First-principles data

According to harmonic transition-state theory on optB88-vdW//rev-vdW-DF2, the reaction Ru(acac)3* → Ru(acac)2* + acac* on Ru(0001) precovered with 3.8 NH per nm² (1.59 nm² cell, acac: acetylacetonate) (remark: the same calculation in rev-vdW-DF2 missed its lab check on clean surfaces' barriers; the barrier may be too high, as the path starts above the reactants' lowest state; DFT didn't follow the whole path; may be too fast, as any rise to the separated fragments isn't counted) has a 200 °C forward rate constant, log10(k/s⁻¹) of 6.3, a 300 °C forward rate constant, log10(k/s⁻¹) of 7.4 and a 400 °C forward rate constant, log10(k/s⁻¹) of 8.1.
According to harmonic transition-state theory on optB88-vdW//rev-vdW-DF2, NH$_{2}$NH(ad) → NH$_{2}$N(ad) + H(ad) on β-Mo$_{2}$N(001) (Mo/N-terminated) (remark: the same calculation in rev-vdW-DF2 missed its lab check on barriers) has a 200 °C forward rate constant, log10(k/s⁻¹) of 1.1, a 300 °C forward rate constant, log10(k/s⁻¹) of 3.2, a 400 °C forward rate constant, log10(k/s⁻¹) of 4.7 and a log10 of the reverse rate coefficient in s⁻¹ per surface site at 300 °C, for unit coverages of the reacting species of 0.9.
According to harmonic transition-state theory on r2SCAN+rVV10//rev-vdW-DF2, the reaction CCHO* + O* → CCO* + OH* on the Mo(321) surface (remark: the same calculation in rev-vdW-DF2 missed its lab check on barriers) has a lg(k$_{f}$/s⁻¹) at 200 °C, site-normalised, unit coverages of -4.0, a lg(k$_{f}$/s⁻¹) at 300 °C, site-normalised, unit coverages of -1.0, a lg(k$_{f}$/s⁻¹) at 400 °C, site-normalised, unit coverages of 1.1 and a log10 of the reverse rate coefficient in s⁻¹ per surface site at 300 °C, for unit coverages of the reacting species of 4.5.
According to harmonic transition-state theory on r2SCAN+rVV10//rev-vdW-DF2, the reaction Rh(acac)(CO)2* + O* → Rh(acac)(CO)* + CO2* on Rh(211) (acac: acetylacetonate) (remark: the same calculation in rev-vdW-DF2 missed its lab check on barriers; the path may rise further; only an estimate, as no saddle converged; the slab's lower magnetic state isn't used) has a lg(k$_{f}$/s⁻¹) at 200 °C, site-normalised, unit coverages of -8.4, a lg(k$_{f}$/s⁻¹) at 300 °C, site-normalised, unit coverages of -4.8, a lg(k$_{f}$/s⁻¹) at 400 °C, site-normalised, unit coverages of -2.2 and a log10 of the reverse rate coefficient in s⁻¹ per surface site at 300 °C, for unit coverages of the reacting species of -2.3.
At the harmonic transition-state theory on rev-vdW-DF2 level, bond scission in adsorbed SiHOC(CH$_{3}$)(CHC(CH$_{3}$)(O)) yielding the adsorbates SiOC(CH$_{3}$)(CHC(CH$_{3}$)(O)) and H on the Si-terminated (011) facet of IrSi (cell edges b < a < c) (remark: this method missed its lab check on barriers) shows a 200 °C forward rate constant, log10(k/s⁻¹) of 5.3, a 300 °C forward rate constant, log10(k/s⁻¹) of 6.7, a 400 °C forward rate constant, log10(k/s⁻¹) of 7.7 and a log10 of the reverse rate coefficient in s⁻¹ per surface site at 300 °C, for unit coverages of the reacting species of 10.4.
At the harmonic transition-state theory on rev-vdW-DF2 level, CHC(O)CF(O)O(ads) → CHC(O)CFO(ads) + O(ads) on the Cu(111) surface (remark: this method missed its lab check on barriers) shows a 200 °C forward rate constant, log10(k/s⁻¹) of 10.0, a 300 °C forward rate constant, log10(k/s⁻¹) of 10.6, a 400 °C forward rate constant, log10(k/s⁻¹) of 10.9 and a log10 of the reverse rate coefficient in s⁻¹ per surface site at 300 °C, for unit coverages of the reacting species of 5.2.
According to harmonic transition-state theory on RPBE//rev-vdW-DF2, the elementary step cyclo[CCHCH(O)CHCH]* → cyclo[CCCH(O)CHCH]* + H* on the Ir(211) surface has a 200 °C forward rate constant, log10(k/s⁻¹) of 3.8, a 300 °C forward rate constant, log10(k/s⁻¹) of 5.5, a 400 °C forward rate constant, log10(k/s⁻¹) of 6.6 and a log10 of the reverse rate coefficient in s⁻¹ per surface site at 300 °C, for unit coverages of the reacting species of 4.3.
According to harmonic transition-state theory on r2SCAN+rVV10//rev-vdW-DF2, the HCN(a) → CH(a) + N(a) step on the TiN(100) slab with a terminating layer of N and Ti atoms (remark: the same calculation in rev-vdW-DF2 missed its lab check on barriers) has a 200 °C forward rate constant, log10(k/s⁻¹) of -15.6, a 300 °C forward rate constant, log10(k/s⁻¹) of -10.7, a 400 °C forward rate constant, log10(k/s⁻¹) of -7.3, a log10 of the reverse rate coefficient in s⁻¹ per surface site at 300 °C, for unit coverages of the reacting species of 5.1 and a log10 of the reaction probability per incident gas molecule at 300 °C of -19.6.
According to harmonic transition-state theory on optB88-vdW//rev-vdW-DF2, decomposition of surface-bound CH into carbon and H adatoms on Co(0001) (remark: the same calculation in rev-vdW-DF2 missed its lab check on barriers) has a 200 °C forward rate constant, log10(k/s⁻¹) of 2.7, a 300 °C forward rate constant, log10(k/s⁻¹) of 4.5, a 400 °C forward rate constant, log10(k/s⁻¹) of 5.9 and a log10 of the reverse rate coefficient in s⁻¹ per surface site at 300 °C, for unit coverages of the reacting species of 7.0.
According to harmonic transition-state theory on rev-vdW-DF2, the elementary step SiH$_{3}$SiH* → SiH$_{3}$* + SiH* on CoSi(100) with mixed Co/Si termination (remark: this method missed its lab check on barriers) has a 200 °C forward rate constant, log10(k/s⁻¹) of 9.0, a 300 °C forward rate constant, log10(k/s⁻¹) of 9.7, a 400 °C forward rate constant, log10(k/s⁻¹) of 10.1 and a log10 of the reverse rate coefficient in s⁻¹ per surface site at 300 °C, for unit coverages of the reacting species of 10.9.
According to harmonic transition-state theory on rev-vdW-DF2, the reaction SiFI3* → SiI3* + F* on Si-terminated C49-TiSi2(021) (axes a < c < b) (remark: this method missed its lab check on barriers; the path may rise further; only an estimate, as no saddle converged) has a 200 °C forward rate constant, log10(k/s⁻¹) of 13.0, a 300 °C forward rate constant, log10(k/s⁻¹) of 13.1, a 400 °C forward rate constant, log10(k/s⁻¹) of 13.1 and a log10 of the reaction probability per incident gas molecule at 300 °C of -0.2.
According to harmonic transition-state theory on optB88-vdW//rev-vdW-DF2, the step in which adsorbed Al(C$_{2}$H$_{5}$)$_{3}$ and adsorbed NiCl$_{2}$ react to give adsorbed Al(C$_{2}$H$_{5}$)$_{3}$Cl and adsorbed NiCl on Al/Ni-terminated NiAl(110) (remark: the same calculation in rev-vdW-DF2 missed its lab check on barriers; the saddle is only one stage's, and another may be higher; DFT didn't follow the whole path) has a lg(k$_{f}$/s⁻¹) at 200 °C, site-normalised, unit coverages of 5.2, a lg(k$_{f}$/s⁻¹) at 300 °C, site-normalised, unit coverages of 6.8, a lg(k$_{f}$/s⁻¹) at 400 °C, site-normalised, unit coverages of 7.9 and a log10 of the reverse rate coefficient in s⁻¹ per surface site at 300 °C, for unit coverages of the reacting species of 8.5.
According to harmonic transition-state theory on rev-vdW-DF2, the reaction Ti(N(CH3)2)2* → Ti(CH3NCH2)(N(CH3)2)* + H* on Al-terminated Al3Ti(110) (remark: this method missed its lab check on barriers; the barrier may be too low, as DFT didn't follow the whole path) has a 200 °C forward rate constant, log10(k/s⁻¹) of 9.0, a 300 °C forward rate constant, log10(k/s⁻¹) of 9.5 and a 400 °C forward rate constant, log10(k/s⁻¹) of 10.0.
According to harmonic transition-state theory on RPBE//rev-vdW-DF2, the reaction Al(CH3)2ClI* → Al(CH3)ClI* + CH3* on Al-terminated θ-CuAl2(001) has a 200 °C forward rate constant, log10(k/s⁻¹) of 7.5, a 300 °C forward rate constant, log10(k/s⁻¹) of 8.2, a 400 °C forward rate constant, log10(k/s⁻¹) of 8.7 and a log10 of the reverse rate coefficient in s⁻¹ per surface site at 300 °C, for unit coverages of the reacting species of 5.3.
At the harmonic transition-state theory on r2SCAN+rVV10//rev-vdW-DF2 level, the reaction AlCl3F* → AlCl2F* + Cl* on Al-terminated γ-TiAl(110) (remark: the same calculation in rev-vdW-DF2 missed its lab check on barriers; the slab's lower magnetic state isn't used) shows a 200 °C forward rate constant, log10(k/s⁻¹) of 12.2, a 300 °C forward rate constant, log10(k/s⁻¹) of 12.3, a 400 °C forward rate constant, log10(k/s⁻¹) of 12.3 and a log10 of the reverse rate coefficient in s⁻¹ per surface site at 300 °C, for unit coverages of the reacting species of 10.2.
At the harmonic transition-state theory on RPBE//rev-vdW-DF2 level, the surface reaction Al(CH$_{3}$CH(CH$_{2}$)CH$_{3}$)3Cl(ads) + Ta(CH$_{3}$)$_{3}$Cl(ads) → Al(CH$_{3}$CH(CH$_{2}$)CH$_{3}$)2Cl(ads) + Ta(CH$_{3}$CH(CH$_{2}$)CH$_{3}$)(CH$_{3}$)$_{3}$Cl(ads) on Al$_{3}$Ta(110) with Al termination shows a lg(k$_{f}$/s⁻¹) at 200 °C, site-normalised, unit coverages of -20.3, a lg(k$_{f}$/s⁻¹) at 300 °C, site-normalised, unit coverages of -14.8 and a lg(k$_{f}$/s⁻¹) at 400 °C, site-normalised, unit coverages of -10.8.
According to harmonic transition-state theory on optB88-vdW//rev-vdW-DF2, the carbon-depositing step COH* → OH* + C* on mixed cobalt/silicon-terminated CoSi$_{2}$(110) (remark: the same calculation in rev-vdW-DF2 missed its lab check on barriers; the surface itself rearranges) has a 200 °C forward rate constant, log10(k/s⁻¹) of 2.2, a 300 °C forward rate constant, log10(k/s⁻¹) of 4.0, a 400 °C forward rate constant, log10(k/s⁻¹) of 5.2 and a log10 of the reverse rate coefficient in s⁻¹ per surface site at 300 °C, for unit coverages of the reacting species of -3.7.
At the harmonic transition-state theory on r2SCAN+rVV10//rev-vdW-DF2 level, the reaction Al(EtCp)I2* → Al(EtCp)I* + I* on Al/Co-terminated CoAl(110) (remark: the same calculation in rev-vdW-DF2 missed its lab check on barriers; a bond is so stretched that an adsorbate may be little more than its pieces; the barrier may be far too high, as the path may not begin at the reactant's lowest pose; the slab's lower magnetic state isn't used) shows a 200 °C forward rate constant, log10(k/s⁻¹) of 4.5, a 300 °C forward rate constant, log10(k/s⁻¹) of 5.8 and a 400 °C forward rate constant, log10(k/s⁻¹) of 6.8.
According to harmonic transition-state theory on rev-vdW-DF2, SiF$_{3}$I(a) → SiF$_{2}$I(a) + F(a) on the (110) face of CsCl-prototype RuSi terminated by both Ru and Si (remark: this method missed its lab check on barriers; only an estimate, as no saddle converged) has a 200 °C forward rate constant, log10(k/s⁻¹) of 1.6, a 300 °C forward rate constant, log10(k/s⁻¹) of 3.4, a 400 °C forward rate constant, log10(k/s⁻¹) of 4.7, a log10 of the reverse rate coefficient in s⁻¹ per surface site at 300 °C, for unit coverages of the reacting species of -3.3 and a log10 of the reaction probability per incident gas molecule at 300 °C of -8.6.
At the harmonic transition-state theory on optB88-vdW//rev-vdW-DF2 level, the reaction CH2CCH2* → CH2CCH* + H* on N-terminated ε-TaN(10-11) (remark: the same calculation in rev-vdW-DF2 missed its lab check on barriers) shows a 200 °C forward rate constant, log10(k/s⁻¹) of 9.5, a 300 °C forward rate constant, log10(k/s⁻¹) of 10.2, a 400 °C forward rate constant, log10(k/s⁻¹) of 10.6, a log10 of the reverse rate coefficient in s⁻¹ per surface site at 300 °C, for unit coverages of the reacting species of 2.5 and a log10 of the reaction probability per incident gas molecule at 300 °C of 0.0.